{"formula": "Pd₈Sb₄Y₃", "sg": "#225", "xc": "r2SCAN", "average volume per atom [Å³ per atom]": 19.1}